DFT results

Formula & Space group & System & Method & Remark & top zone-centre optical mode [cm^-1] \\
\hline
SrYAuS$_3$ & Cmcm & - & PBEsol & without LO-TO splitting & 304 \\
KPbIrH$_6$ & F$\bar{4}$3m & - & r2SCAN & without LO-TO splitting & 2022 \\
HfAl5 & Cmmm & +1% uniaxial strain along [001] & HSE06 & without LO-TO splitting & 321 \\
MgZnGa & P63/mmc & - & PET-OMat-S (machine-learned potential) & without LO-TO splitting & 249 \\
CdZnSeTe & P3m1 & - & PBEsol & without LO-TO splitting & 220 \\
TlInCl$_3$ & R3 & ε$_{biax}$ = -0.75% in the (0001) plane & PBEsol & without LO-TO splitting & 247 \\
CuGa$_2$Te$_4$ & P$\bar{4}$2m & - & PBEsol & without LO-TO splitting & 227 \\
Hg$_8$S$_5$Te$_3$ & P3m1 & - & r2SCAN & without LO-TO splitting & 269 \\